- TiAg2 (#191): r²SCAN basal-plane resistivity scaling figure of merit (ρ0λ) 12.24 10⁻¹⁶ Ω m², out-of-plane (c-axis) ρλ product 7.172 10⁻¹⁶ Ω m²
- Hf8Fe3Ni (P422): mBEEF mean density of states in a window of roughly ±0.4 eV centred on EF 0.853 states/eV per atom
- Ti2NbMoSi4 (#25): GGA-PBEsol average volume per atom 14.9 Å^3/atom
- SrAu2Sn2 (#139): GGA-PBEsol bulk modulus B 70 GPa